Calculated properties

B2GP-PLYP-D3(BJ)//ωB97X-D3(BJ) predicts that gaseous AlI2 (name: aluminium diiodide) (remark: not checked against measurements) has a vertical ionization energy of 7.89 eV, a vertical electron affinity of 1.88 eV, an adiabatic electron affinity of 2.55 eV and an anion vertical detachment energy of 2.92 eV.

RPBE on r2SCAN+rVV10 geometries predicts that a shorted capacitor of tetragonal (P4mm) BaTiO3 (001) between Rh-ended RhAl(001) electrodes (17 cation planes thick, ending in BaO, CsCl-type RhAl strained to fit the film, abrupt single-domain model) (remark: the same calculation in r2SCAN+rVV10 missed its lab check; the electrode is strained by up to 5.7%; includes any change in the interface's bonding) has a change in the electron barrier on polarization switching (pointing away from the electrode minus toward it) of -0.06 eV.

r2SCAN + Boltzmann transport with a constant mean free path gives ThCr2Si2-type SrRh2As2 (geometry optimized at the r²SCAN level) (remark: not checked against measurements) a transverse orbital magnetoresistance Δρ/ρ (averaged over three axes, with field times mean free path at 100 T nm) of 0.89 %, a transverse orbital magnetoresistance Δρ/ρ (averaged over three axes, with field times mean free path at 1000 T nm) of 33 %, a longitudinal orbital magnetoresistance Δρ/ρ (averaged over three axes, with field times mean free path at 100 T nm) of 0.30 % and a longitudinal orbital magnetoresistance Δρ/ρ (averaged over three axes, with field times mean free path at 1000 T nm) of 9.9 %.

rev-vdW-DF2 gives an antiparallel bilayer of WSi2N4 in AbBcBbA AcCbCcA stacking (bottom-up stacking notation, uppercase anions) (remark: not checked against measurements; sensitive to the choice of valence shells) an energy relative to AbBcBbA BaAcAaB stacking of 74.42 meV per unit cell and an interlayer spacing between the facing atomic planes of 3.464 Å.

RPBE on rescaled r2SCAN geometries gives a pair of hydrogen and nitrogen interstitials in cubic Cu [Fm-3m] (supercell of 108 sites, pair distance 3.57 Å, 1 shared host neighbour, H with 6 and N with 6 neighbouring Cu) (remark: not checked against measurements) a binding energy (positive if they attract) of -0.009 eV.

transition-state theory with Eckart tunneling on ωB97M-V//ωB97X-D3(BJ) predicts that the gas-phase reaction WOCl4 + SiH3N(CH3)2 → WO(N(CH3)2)Cl3 + SiH3Cl (remark: not checked against measurements) has a log10 of the reaction probability per collision (100 °C, high-pressure limit) of -9.6, a log10 of the reaction probability per collision (200 °C, high-pressure limit) of -9.0, a log10 of the reaction probability per collision (300 °C, high-pressure limit) of -8.7 and a log10 of the reaction probability per collision (400 °C, high-pressure limit) of -8.4.

ωB97M-V without VV10//ωB97X-D3(BJ) gives gaseous LaO(OH) (name: hydroxooxolanthanum) a dipole moment of 6.72 D.

ωB97X-D3(BJ) gives gaseous SrF2 (name: strontium difluoride) a Hirshfeld charge on the Sr atom of 1.03 e and a Hirshfeld charge on each F atom of -0.52 e.

r2SCAN with HSE06 band edges gives arsenic at an interstitial site in GaN (dopant-favourable growth limit, μ_As − μ_As(elemental) = -0.63 eV) (remark: a lower state may be missing; an unsure finite-size correction; not checked against measurements) a formation energy with Fermi level at valence band top (charge +3) of 4.38 eV.

PBEsol ΔSCF on r2SCAN+rVV10 geometries predicts that a surface Si atom (bonded to 3 N, and to Cl of the adsorbate; 0.3 Å below the adsorbate-free surface's top heavy atom; one of 3 alike) beside reacted AlCl3 (split into Al (on N) and 3 × Cl (on Si)) on bare β-Si3N4 (0001) surface (areal coverage of 0.67 per square nanometer) (remark: its lab check passed, but had no case like this; the surface is metastable, as it has a lower form; other products may be lower) has a core-level Si 2p3/2 binding energy (from the vacuum level of the adsorbate-free surface, calibrated to one measured line) of 107.61 eV and a core-level Si 2p3/2 binding-energy shift (relative to the substrate's own line) of 0.89 eV.

LDA on r2SCAN+rVV10 geometries predicts that a free-standing (100) film of 6 cation layers cut from monoclinic (P21/c) ZrO2 (with 2 × (O added as a peroxide) on each face per 28 Å² cell) (remark: not checked against measurements) has a surface energy (mean of both faces, relative to the crystal and free O2 at 0 K) of 1.71 J/m², an energy relative to the bulk monoclinic (P21/c) phase and free O2 at 0 K of 492.2 meV per cation, an energy change from the bare film (per O added as a peroxide, taking up O2, negative if favorable) of -0.094 eV and a magnitude of the difference between its faces' vacuum levels of 0.00 eV.

rev-vdW-DF2 predicts that CH3CH2C(O)CHCHCHCH on Rh(111) (remark: this method missed its lab check) has a formation energy (against CH4(g), H2O(g) and H2(g)) of 5.40 eV.